{"formula": "bare TiN(100)", "case": "reaction RuCp2 → C10H9Ru* + H* (by C-H scission, on the surface's metal atoms; RuCp2 = bis(cyclopentadienyl)ruthenium) at a full inhibitor layer of butanethiol (bound by BuSH → C4H9S* + ½ H2; 5.6 per nm²), less one molecule per cell,, 1.78 nm² cell, gas at 10 Pa", "xc": "transition-state theory on r2SCAN+rVV10", "remark": "not checked against measurements; from a constrained structure, not a true saddle; the final products' energy is unknown; the reference layer relaxed to a lower form; with estimated vibrations", "log10 of the net rate per site in s⁻¹, ignoring competing reactions (150 °C)": -41.5, "log10 of the net rate per site in s⁻¹, ignoring competing reactions (250 °C)": -33.5, "log10 of the net rate per site in s⁻¹, ignoring competing reactions (350 °C)": -28.0}
{"formula": "clean W(110) surface", "case": "reaction MoO2(acac)2 → MoO2(acac)* + acac* (MoO2(acac)2 = bis(acetylacetonato)dioxomolybdenum), 1.48 nm² supercell, gas pressure 10 Pa", "xc": "transition-state theory on rev-vdW-DF2//r2SCAN+rVV10", "remark": "this method missed its lab check on sticking probabilities; a higher saddle may lie on the way; other bonds change too; the adsorbed molecule has a nearly broken bond; the product can fall back, so it assumes a further step that takes 1 s; with estimated vibrations", "log10 of the net rate per site in s⁻¹, ignoring competing reactions (150 °C)": 3.2, "log10 of the net rate per site in s⁻¹, ignoring competing reactions (250 °C)": 2.3, "log10 of the net rate per site in s⁻¹, ignoring competing reactions (350 °C)": 1.7, "log10 of the net rate per site in s⁻¹, ignoring competing reactions (450 °C)": 1.3}
{"formula": "amorphous TiO2 surface with an OH density of 4.1 nm⁻²", "case": "reaction MoOF4 → MoOF3* + F*, 1.46 nm² supercell, gas pressure 10 Pa", "xc": "transition-state theory on HSE06-D3(BJ)//r2SCAN+rVV10", "remark": "r2SCAN+rVV10 missed its lab check on sticking probabilities; a lower path may exist; one patch of a glass that a learned potential made; the product can fall back, so it assumes a further step that takes 1 s; with estimated vibrations", "log10 of the net rate per site in s⁻¹, ignoring competing reactions (150 °C)": -1.1, "log10 of the net rate per site in s⁻¹, ignoring competing reactions (250 °C)": -2.6, "log10 of the net rate per site in s⁻¹, ignoring competing reactions (350 °C)": -4.4, "log10 of the net rate per site in s⁻¹, ignoring competing reactions (450 °C)": -5.8}
{"formula": "amorphous SiO2 surface with an OH density of 4.1 nm⁻²", "case": "reaction O-H* + Ru(tmm)(CO)3 → O-Ru(CO)3(tmm·H)* (Ru(tmm)(CO)3 = tricarbonyl(trimethylenemethane)ruthenium) at a full inhibitor layer of CF3COOH (bound by CF3COOH + OH* → C2O2F3* + H2O; 3.4 per nm²), 1.45 nm² supercell, gas pressure 10 Pa", "xc": "transition-state theory on ωB97M-V//r2SCAN+rVV10", "remark": "not checked against measurements; a higher saddle may lie on the way; from a constrained structure, not a true saddle; one patch of a glass that a learned potential made; the product can fall back, so it assumes a further step that takes 1 s; the slab has a lower form; with estimated vibrations", "log10 of the net rate per site in s⁻¹, ignoring competing reactions (150 °C)": -26.3, "log10 of the net rate per site in s⁻¹, ignoring competing reactions (250 °C)": -24.0, "log10 of the net rate per site in s⁻¹, ignoring competing reactions (350 °C)": -22.5}
{"formula": "bare Cu(111)", "case": "reaction Hacac → acac* + H* (by O-H scission; Hacac = acetylacetone (enol)), 0.88 nm² cell, gas at 10 Pa", "xc": "transition-state theory on r2SCAN+rVV10", "remark": "this method missed its lab check on sticking probabilities; assumes that the H is carried off", "log10 of the net rate per site in s⁻¹, ignoring competing reactions (150 °C)": -0.5, "log10 of the net rate per site in s⁻¹, ignoring competing reactions (250 °C)": -0.4, "log10 of the net rate per site in s⁻¹, ignoring competing reactions (350 °C)": -0.2, "log10 of the net rate per site in s⁻¹, ignoring competing reactions (450 °C)": -0.1}
{"formula": "amorphous Si3N4 with 4.3×10¹⁴ cm⁻² NH2 and 4.3×10¹⁴ cm⁻² NH", "case": "reaction [C5H7O2]* + MoO2Br2 → Br* + [C5H7O2]MoO2Br at a full inhibitor layer of acetylacetone (enol) (bound by Hacac + NH2* → C5H7O2* + NH3; 3.4 per nm²), less one molecule per cell,, 1.16 nm² supercell, gas pressure 10 Pa", "xc": "transition-state theory on r2SCAN+rVV10", "remark": "not checked against measurements; its edge-sharing tetrahedra may be unusually reactive; one patch of a glass that a learned potential made; the slab has a lower form; with estimated vibrations", "log10 of the net rate per site in s⁻¹, ignoring competing reactions (250 °C)": -17.6, "log10 of the net rate per site in s⁻¹, ignoring competing reactions (400 °C)": -13.8, "log10 of the net rate per site in s⁻¹, ignoring competing reactions (550 °C)": -11.3}
{"formula": "clean Ru(0001) surface", "case": "reaction [C4H9S]* + Hf(NMe2)4 → NMe2* + [C4H9S]Hf(NMe2)3 (Hf(NMe2)4 = tetrakis(dimethylamido)hafnium) at a full inhibitor layer of butanethiol (bound by BuSH → C4H9S* + ½ H2; 5.7 per nm²), 1.57 nm² supercell, gas pressure 10 Pa", "xc": "transition-state theory on optB88-vdW//r2SCAN+rVV10", "remark": "not checked against measurements; a surface atom is drawn up, over an unknown barrier; an inhibitor lifts off the surface, over an unknown barrier; from a constrained structure, not a true saddle; the final products' energy is unknown; with estimated vibrations", "log10 of the net rate per site in s⁻¹, ignoring competing reactions (150 °C)": -57.9, "log10 of the net rate per site in s⁻¹, ignoring competing reactions (250 °C)": -48.1, "log10 of the net rate per site in s⁻¹, ignoring competing reactions (350 °C)": -41.4}
{"formula": "amorphous WO3 with an OH density of 4.1 nm⁻², as a model of native W oxide", "case": "reaction [C4H12NSi]H* + Ru(EtCp)2 → [C4H12NSi]Ru(EtCp)* + EtCpH (Ru(EtCp)2 = bis(ethylcyclopentadienyl)ruthenium) at a full inhibitor layer of bis(dimethylamino)dimethylsilane (bound by SiMe2(NMe2)2 + 2 H* → SiC4H13N* + C2H7N; 2.0 per nm²), 1.46 nm² supercell, gas pressure 10 Pa", "xc": "transition-state theory on r2SCAN+rVV10", "remark": "not checked against measurements; a structure isn't fully relaxed; from a constrained structure, not a true saddle; one patch of a glass that a learned potential made; the final products' energy is unknown; with estimated vibrations", "log10 of the net rate per site in s⁻¹, ignoring competing reactions (150 °C)": -49.8, "log10 of the net rate per site in s⁻¹, ignoring competing reactions (250 °C)": -40.5, "log10 of the net rate per site in s⁻¹, ignoring competing reactions (350 °C)": -34.2}